First-principles data

Formula	Symmetry	System	Functional	Remark	Result
PbSiCSn	C2	-	r2SCAN	-	DOS within ~0.4 eV of E_F 0.178 states/eV per atom
In4AlGaP3Sb3	Pmm2	-	TM	-	mean atomic volume 27.5 Å³ per atom
Y2LuScO6	P21/c	(001) surface, 8.6 Å film	HSE03	-	electron affinity 2.23 eV
Al3CuAu2Hf3	P-62m	(10-10) surface plane, 17.5 Å thin film	HISS	doubtful: it includes the strain energy of another functional's geometry	γ_surf 2.15 J m⁻²
Rh3Ti5	Im-3m	neutral point defect Rh_{Ti} (next to 8 Ti), cell size N_atoms = 32	HSE06	-	DOS within ~0.4 eV of E_F 0.705 states/eV per atom
La5Ag2Zn	I4/mcm	neutral La vacancy (14-fold site), 32-atom cell	r²SCAN+SOC	-	DOS within ~0.4 eV of E_F 1.104 states/eV per atom
HfZrN2	P-6m2	W substituting for Zr, 1 in 9	LDA	-	DOS within ~0.4 eV of E_F 0.278 states/eV per atom
InAu4Sr2Si3	P-4m2	neutral point defect V_{Si} (4-fold site), 30-atom supercell, referenced to the pure elements	r2SCAN	-	ΔE_f 0.24 eV
Ga2Ag7Au2	C2/m	(010) surface plane, 4.0 Å thin film	vdW-DF-C09	-	WF 4.19 eV
GaPtSr	P-6m2	-	r2SCAN	-	DOS within ~0.4 eV of E_F 0.604 states/eV per atom
CaNi2Ga2	P4/nmm	-	rev-vdW-DF2	-	DOS within ~0.2 eV of E_F 0.606 states/eV per atom
Cu2Ag5	C2/m	(100) surface plane, 4.7 Å thin film	PBEsol	-	WF 4.49 eV
Nb4CoIr3	Pm	-	r2SCAN	doubtful: the cell and its end members may not have kept one structure	enthalpy of mixing ΔH_mix from the Pnma end members NbCo and NbIr 14.10 meV/atom
famatinite Cu3SbS4	I-42m	Ta substituting for Cu (site 1 of 2), 1 in 12	LDA	-	DOS within ~0.4 eV of E_F 0.275 states/eV per atom
γ-indium(II) selenide	R3m	point defect Al_{Se} (site 2 of 2), substituted fraction x = 1/14	PET-OMat-S+D3(BJ) (machine-learned potential)	-	ΔE_sub 3.03 eV
Zn4Hg2SeTe5	Cm	point defect Cd_{Hg} (next to 2 Se and 2 Te), substituted fraction x = 1/6	SevenNet-l3i5 (machine-learned potential)	-	ΔE_sub -0.70 eV
SnSi7	P21/m	point defect In_{Sn}, substituted fraction x = 1/8	LAK	-	DOS within ~0.4 eV of E_F 0.133 states/eV per atom
AgCuO2	P21/c	(010) surface, 8.2 Å film	LDA	doubtful: it includes the strain energy of another functional's geometry	γ_surf 1.33 J m⁻²
AlCuSTe	I212121	point defect Co_{Al}, substituted fraction x = 1/8	PBEsol	-	ΔE_sub 1.77 eV
Ni2Ca2Ge	C2/c	(010) surface plane, 11.0 Å thin film	r2SCAN	-	γ_surf 1.09 J m⁻²
Ga4Al3P7	R3	Ge substituting for P (site 3 of 3), 1 in 21	HSE06	-	ΔE_sub 2.36 eV
In2BaS2Se2	Cccm	neutral point defect Ba_{In}, 28-atom supercell, referenced to the pure elements	AM05	doubtful: it includes the strain energy of another functional's geometry	ΔE_f -0.82 eV
Sr4SbP2	I-42d	neutral point defect Sb_{P}, cell size N_atoms = 28	r²SCAN+D3(BJ)-ATM	-	DOS within ~0.4 eV of E_F 0.711 states/eV per atom
RhLaPF	P4/nmm	-	rMS-RPBEl	-	calculated band gap E_g 0.00 eV
PtZr2Si2	Immm	-	HSE06	-	DOS within ~0.2 eV of E_F 0.409 states/eV per atom
CaSr2BaSe4	P2/m	neutral point defect Ca_{Ba}, 32-atom supercell, referenced to the pure elements	PET-OMat-S (machine-learned potential)	-	ΔE_f -0.01 eV
Tl2KBr3	Immm	(010) surface plane, 13.1 Å thin film	PET-OMat-S (machine-learned potential)	-	γ_surf 0.07 J m⁻²
Ge2SeTe	Pmc21	2D sheet, 1 layer thick	TASK	doubtful	IP 4.11 eV
SnCdPbS3	P3m1	(11-20) surface plane, 6.0 Å thin film	HSE06	-	nearest-neighbor distance averaged over all atoms 2.536 Å; film thickness (nucleus to nucleus) 4.425 Å; minimum nearest-neighbour distance 2.374 Å
Zr2SSe3	Pmn21	-	rev-vdW-DF2	-	ΔH_f -1.45 eV atom⁻¹
Zr2Ti2CrN5	I4/mmm	(110) surface, 4.4 Å film	MACE-MPA-0 (machine-learned potential)	-	γ_surf 1.30 J m⁻²
Ba3OS2	P-3m1	neutral O interstitial, 24-atom cell, from the pure elements	PBEsol	-	ΔE_f -1.17 eV